First-principles data

Bi5 Cu4 S10 in C2/m, r2SCAN-optimized geometry with lattice parameters b < c < a
functional: r²SCAN + Boltzmann transport with a constant mean free path
remark: this method missed its lab check; so anisotropic that a polycrystal's value can lie far from the mean
single-band carrier concentration at 295 K from the absolute value of the mean RH: 0.407 ×10²² cm⁻³
carrier Hall mobility normalised to a mean free path of 1 nm at 295 K: 2.39 cm²/(V s)

Ir1 Zr1 in Cmcm
functional: r²SCAN + Boltzmann transport
remark: this method missed its lab check
a-axis phonon-limited resistivity at 373 K: 9.39 μΩ-cm
electron-phonon resistivity at 373 K along [010]: 54.2 μΩ-cm
c-axis phonon-limited resistivity at 373 K: 18.6 μΩ-cm
phonon-limited electrical resistivity at 373 K, averaged over directions: 16.8 μΩ-cm

bare W(110), tetrakis(dimethylamido)hafnium adsorbed on a full inhibitor layer of thiophene (bound by thiophene → C4H4S*; 2.7 per nm²), 1.48 nm² cell
functional: transition-state theory on rev-vdW-DF2//r²SCAN+rVV10
remark: not checked against measurements; with estimated vibrations
Ea(molecular desorption, 250 °C) in the Arrhenius rate law: 0.73 eV
log10 of the first-order rate constant for molecular desorption in s⁻¹ at 150 °C: 10.3
log10 of the first-order rate constant for molecular desorption in s⁻¹ at 250 °C: 12.0

the Ru adatom on Ru/Si-terminated Pnma Ru2Si(100), ideal cut, lowest-energy termination
functional: GGA-PBEsol
remark: not checked against measurements; this ideal face wouldn't be stable in equilibrium
effective formation energy at 300 °C relative to the stoichiometric bulk crystal: 0.62 eV

cubic diamond (carbon), interstitial carbon (Cᵢ), charge -1, spin 1/2, about C2v symmetry, nucleus: C with 4 C at 1.52 to 1.55 Å, 2.45 Å from the atom with the most spin, mean of 2 alike
functional: r²SCAN on HSE06 geometries
remark: in a test radical the isotropic part was over 25% off the all-electron value
carbon-13 contact hyperfine coupling: 15.9 MHz
b(¹³C) (where A∥ = a + 2b): 1.24 MHz

a-InGaZnO (In:Ga:Zn = 5:1:6), O atom (bonded to 4 In at 2.07 to 2.32 Å), pristine, quenched model 3
functional: HSE06 on r²SCAN geometries
remark: such values missed their lab check; a learned potential made the glass; the sign means little, as η is near 1
electric quadrupole coupling constant C_Q of the O-17 nucleus: -1.81 MHz

w-Al₀.₇₅Sc₀.₂₅N:Y with Y at 16.7% of cation sites, (0001) growth plane, 0% biaxial strain, one quasi-random Al₂₈Sc₁₂Y₈N₄₈ simulation cell, free of domain walls
functional: r²SCAN+rVV10
remark: this method missed its lab check
effective d33 of a film clamped by its substrate, along the film normal: 13.05 pm/V

a-InGaZnO (In:Ga:Zn = 2:2:1), Ga atom (bonded to 4 O at 1.83 to 1.88 Å) (the higher in coupling of 2 such), pristine, quenched model 1
functional: HSE06 on r²SCAN geometries
remark: such values missed their lab check; a learned potential made the glass
NQCC C_Q for Ga-71: -12.4 MHz

H₂O* ⟶ OH* + H* dissociation on the mixed Ru/Si-terminated (110) facet of RuSi (CsCl type)
functional: r²SCAN+rVV10//rev-vdW-DF2
remark: not checked against measurements
energy change of the surface reaction, each species adsorbed on its own: -0.13 eV

indium gallium oxide (amorphous, 3 In per 1 Ga), O atom (bonded to 3 In and 1 Ga; 3.95 Å from the defect) at interstitial H (charge -1; as H on metal; nearest metals In at 1.8 Å, In at 1.9 Å, Ga at 3.1 Å, In at 3.2 Å and In at 3.4 Å)
functional: HSE06 on r²SCAN geometries
remark: such values missed their lab check; a learned potential made the glass; usually not the lowest form at this charge; includes a lasting rearrangement of the glass
electric quadrupole coupling constant C_Q of the O-17 nucleus: 2.89 MHz

amorphous SiO₂ with 4.1×10¹⁴ OH/cm², reaction [C2H5O]* + MoO2Cl2 → Cl* + [C2H5O]MoO2Cl at a full inhibitor layer of ethanol (bound by EtOH + OH* → C2H5O* + H2O; 3.4 per nm²), cell footprint 1.45 nm², gas pressure set to 10 Pa
functional: transition-state theory on optB88-vdW//r²SCAN+rVV10
remark: not checked against measurements; an unconfirmed saddle; one patch of a glass that a learned potential made; the slab has a lower form; with estimated vibrations
Arrhenius activation energy of the reaction from the adsorbed state at 400 °C: 1.10 eV
log10(k/s⁻¹) from the adsorbed state at 400 °C: 3.3
lg(k_rev/s⁻¹), T = 400 °C: 9.4
log10 γ (γ = reaction probability per collision) at 400 °C: -8.8

gaseous AlH2Cl, name: chlorodihydridoaluminium
functional: ωB97X-D3(BJ)
ω_harm (mode 1 of 6, numbered by increasing wavenumber): 518 cm⁻¹
ω_harm (mode 2 of 6, numbered by increasing wavenumber): 535 cm⁻¹
ω_harm (mode 3 of 6, numbered by increasing wavenumber): 614 cm⁻¹
ω_harm (mode 4 of 6, numbered by increasing wavenumber): 793 cm⁻¹
ω_harm (mode 5 of 6, numbered by increasing wavenumber): 1989 cm⁻¹
ω_harm (mode 6 of 6, numbered by increasing wavenumber): 1999 cm⁻¹

a-InGaZnO (In:Ga:Zn = 3:1:2), O atom (neighbours In at 2.05 Å (which has 4 O), In at 2.13 Å (6 O), In at 2.16 Å (5 O); 2.76 Å from the defect) at an O vacancy (charge +1; the missing O was bonded to 2 In and 1 Ga; nearest metals In at 1.9 Å, In at 2.1 Å, Ga at 2.3 Å, In at 3.3 Å and In at 3.7 Å)
functional: HSE06 on r²SCAN geometries
remark: a learned potential made the glass; it may ionize in a larger cell; this form is never the stable one in HSE06
local s spin magnetization inside the PAW sphere: 0.006 electrons
p-orbital spin population in the atom's PAW sphere: 0.054 electrons

CuAu-I ordered InGaAs2 in P-4m2, interstitial As, an ordered alloy, in its lowest form at each charge
functional: r²SCAN
remark: not checked against measurements
minimum principal component of the elastic dipole tensor, charge state +1, Fermi level at the valence band maximum (positive for expansion): 6.5 eV
P2 (principal elastic dipole components ordered P1 ≤ P2 ≤ P3, positive = expansive), q = +1, EF = E_VBM: 10.9 eV
largest principal value of the elastic dipole tensor in charge state +1 with the Fermi level at the VBM (positive for lattice expansion): 20.7 eV

P-doped 2H-MoS₂ (P63/mmc) with 1% of S sites substituted (3.7×10²⁰ cm⁻³), bulk layered host at its undoped r2SCAN+rVV10 lattice constants, regularly spaced neutral dopants, without spin-orbit effects
functional: r²SCAN on r²SCAN+rVV10 geometries
remark: not checked against measurements
energy of the conduction valley at K relative to the band edge (undoped host): 0.064 eV
change on doping in the energy of the conduction valley at K relative to the band edge: -0.002 eV

a-InGaZnO (In:Ga:Zn = 1:3:6), Ga atom (bonded to 4 O; 3.98 Å from the defect) at an O vacancy holding one H (charge +1; as H on metal; the missing O was bonded to 1 Ga and 3 Zn; nearest metals Zn at 1.7 Å, Zn at 1.9 Å, Zn at 2.2 Å, Ga at 2.9 Å and Zn at 2.9 Å)
functional: r²SCAN
remark: not checked against measurements; a learned potential made the glass; without the cell's charged background, about 0.2 eV higher per unit of positive charge; with the core hole its sign may differ
initial-state gallium 1s core-electron binding energy minus its mean value in the film without defects: -0.05 eV
Ga 1s binding energy shift in the initial-state approximation, relative to the same atom without the defect: -0.04 eV

TiO₂:Ba,H (rutile, 1 Ba_Ti + 2 H_i in 16 f.u.), lowest in energy of the arrangements tried, relaxed to σij = 0, P1 space group, indexed on the ideal rutile cell with a ≤ b
functional: LDA
remark: the same calculation in r2SCAN+rVV10 missed its lab check; the rutile cell is partly reconstructed; the rutile cell can't hold a distortion that may lower it; the cell is polar, so this may be a frozen ferroelectric's response; undoped rutile TiO2 comes out much too soft
a-axis soft-mode frequency: 25 cm⁻¹
soft-mode wavenumber along b: 25 cm⁻¹
soft-mode frequency along the c axis: 185 cm⁻¹
ratio of the soft-mode dielectric strength to the ionic permittivity along a: 0.35
fraction of the b-axis ionic permittivity due to the soft mode: 0.29
fractional soft-mode contribution to ε_ion along c: 0.23

amorphous form of InGaZnO₄, O atom (of a hydroxyl; neighbours Ga at 1.87 Å (which has 5 O), In at 2.10 Å (6 O); H at 0.995 Å; 1.0 Å from the defect) at interstitial H (charge +1; as a hydroxyl; nearest metals Ga at 2.3 Å, In at 2.6 Å, Ga at 2.6 Å, Zn at 2.7 Å and Ga at 2.9 Å)
functional: r²SCAN
remark: not checked against measurements; a learned potential made the glass; without the cell's charged background, about 0.2 eV higher per unit of positive charge; with the core hole its sign may differ
initial-state oxygen 1s core-electron binding energy minus its mean value in the film without defects: 0.85 eV
O 1s binding energy shift in the initial-state approximation, relative to the same atom without the defect: 1.43 eV

the gas-phase dissociative ionization e⁻ + Ti(O)H2 → Ti(O)H + H⁺ + 2 e⁻
functional: r²SCAN-D4//ωB97X-D3(BJ)
remark: not checked against measurements
thermodynamic threshold (T = 0 K): 16.35 eV

CH₃C* on Al/Ir-terminated IrAl(110)
functional: RPBE//rev-vdW-DF2
remark: the same calculation in rev-vdW-DF2 missed its lab check
ΔE_form (ref. CH₄(g) and H₂(g)): 2.22 eV

the Σ3 (110) twist grain boundary in diamond-cubic Ge
functional: r²SCAN
remark: from thin grains and few k-points, so it can be tenths of an eV off
highest occupied level relative to the bulk valence band maximum: -0.08 eV
lowest unoccupied state energy referenced to the bulk conduction-band minimum: -0.08 eV

a-InGaZnO (In:Ga:Zn = 4:2:3), O atom (bonded to 1 In and 3 Zn at 1.95 to 2.19 Å), pristine, quenched model 6
functional: r²SCAN
remark: such values missed their lab check; a learned potential made the glass
electric quadrupole coupling constant C_Q of the O-17 nucleus: -1.16 MHz
quadrupolar asymmetry: 0.77

4H-SiC in P63mc, interstitial Ti, net spin 0 μB at charge +4 and 1 μB at charge +3
functional: HSE06 + one-dimensional multiphonon theory
remark: an unsure charge correction; the repulsion is overstated; depends on where the coupling is taken; such values missed their lab check badly, and real capture can be far faster
direct nonradiative multiphonon hole capture cross section at room temperature, initial charge state +3: 1.2e-22 cm²
direct nonradiative multiphonon hole capture cross section at T = 150 K, initial charge state +3: 1.2e-24 cm²
direct nonradiative multiphonon hole capture cross section at T = 450 K, initial charge state +3: 1.1e-21 cm²
hole capture coefficient Cp at room temperature by direct multiphonon capture, initial charge state +3: 1.1e-15 cm³/s
Ea(σp) near 300 K, q = +3 before capture: 0.15 eV

a free-standing (-111) film of 6 cation layers cut from monoclinic (P21/c) ZrO2, bare, doped with 2 N for O and 1 O vacancy per 44 Å² cell, dopants in the second cation layer
functional: r²SCAN+rVV10
remark: not checked against measurements
energy of solution of nitrogen from NH₃, releasing H₂O: 3.111 eV per N
change in vacuum-level offset upon doping (face nearer the dopants minus far face): 0.29 eV

pristine Ta(110), surface Ta atom (bonded to 10 Ta, and to Al of the adsorbate; level with the adsorbate-free surface's top heavy atom; one of 2 alike) beside reacted AlCl3 (split into Al (on Ta) and 3 × Cl (on Ta)), θ = 0.81 nm⁻²
functional: RPBE ΔSCF on r²SCAN+rVV10 geometries
remark: its lab check passed, but had no case like this; other products may be lower
BE(Ta 4f7/2) relative to the Fermi edge with single-line experimental calibration: 21.67 eV
EB(Ta 4f7/2) − EB(substrate Ta 4f7/2): 0.10 eV

ceria (CeO₂) in Fm3̄m, interstitial chlorine (Clᵢ)
functional: DD-RSH-CAM
distance between Cl and its nearest neighbor O in the +5 charge state: 1.63 angstrom
distance between Cl and its nearest neighbor O in the +3 charge state: 1.56 angstrom
distance between Cl and its nearest neighbor O in the +1 charge state: 1.65 angstrom
distance between Cl and its nearest neighbor O in the -1 charge state: 2.56 angstrom

bare Cu(111) surface, (cyclopentadienyl)tris(dimethylamido)hafnium adsorbed on a full inhibitor layer of butanethiol (bound by BuSH → C4H9S* + ½ H2; 6.1 per nm²), less one molecule per cell,, cell footprint 1.48 nm²
functional: r²SCAN+rVV10
remark: not checked against measurements
non-dissociative adsorption energy (negative if bound): -0.77 eV

the aqueous cleavage of the Si-H bond of Si(OH)F2-H by F⁻, 3 further explicit waters, etchant at 1 mol/L, associative path
functional: ωB97M-V/SMD//B3LYP-D4
remark: this method missed its lab check
reactant-complex free energy at 25 °C, referenced to the free reactants: 15.3 kJ mol⁻¹
relative Gibbs energy of the intermediate adduct (25 °C, separated reactants taken as zero): -13.6 kJ mol⁻¹
Gibbs energy of the second transition state relative to the separated reactants (Si-O forms, Si-H breaks and 3 H transfers, 25 °C): 84.9 kJ/mol
ΔGPC relative to isolated reactants (T = 25 °C): -101.2 kJ mol⁻¹

a-InGaZnO (In:Ga:Zn = 1:2:1), O vacancy (charge +1; the missing O was bonded to 1 In, 2 Ga and 1 Zn; nearest metals Ga at 1.8 Å, In at 2.4 Å, Ga at 2.4 Å, Zn at 2.4 Å and Ga at 3.5 Å)
functional: HSE06
remark: not checked against measurements; a learned potential made the glass
energy relative to the average of the two neighboring charge states (positive if this form is never stable): 0.54 eV

amorphous SiO₂ film with Mo(110) top and bottom electrodes and 1.8 × 10¹⁴ cm⁻² of extra oxygen, model's only Mo atom bonded to nine Mo and two O in the electrode in a stack
functional: PBEsol on r²SCAN geometries
remark: atoms' shifts narrowly missed their lab check; one small model of the interface; the stack has a lower, rebuilt form
frozen-orbital (initial-state) Mo 3d binding-energy shift w.r.t. the average in the interior of the electrode: 0.44 eV

ordered Hf₀.₅Zr₀.₅O₂ in P2₁, sulfur replacing oxygen (S(O)), ordered alloy, Wyckoff position 2a, neighbors: 2 Zr + 1 Hf + 1 O, mean distance 2.21 Å
functional: DD-RSH-CAM
distance between S and its nearest neighbor O in the +4 charge state: 1.56 angstrom
displacement of S from the lattice site in charge state +4: 1.23 angstrom
distance between S and its nearest neighbor O in the +2 charge state: 1.66 angstrom
displacement of S from the lattice site in charge state +2: 0.25 angstrom
distance between S and its nearest neighbor Zr in the 0 charge state: 2.36 angstrom
displacement of S from the lattice site in charge state 0: 0.44 angstrom

Al-terminated Al₃Ti(110) slab carrying adsorbed Al(CH₃CH(CH₂)CH₃)F₂
functional: rev-vdW-DF2
remark: this method missed its lab check on binding energies
harmonic Gibbs free energy of adsorption at 10 Pa and 200 °C: -0.61 eV
harmonic Gibbs free energy of adsorption at 10 Pa and 300 °C: -0.32 eV
harmonic Gibbs free energy of adsorption at 10 Pa and 400 °C: -0.04 eV